r2SCAN+rVV10 predicts that a loss peak (mostly the O-H stretch of weakly hydrogen-bonded OH bonded to Si) in the infrared difference spectrum (after less before, reacting groups only, field normal to the surface, 20 cm-1 line width) of the step O-H* + Si(nPr)Cl3 → O-Si(nPr)Cl2* + HCl on α-cristobalite SiO2(101) with 4.9 single silanols per nm² (1.6 nm² cell) (remark: not checked against measurements; the product may have lower forms) has an IR intensity loss per cell (equivalent single line of the same peak height) of 18 km/mol.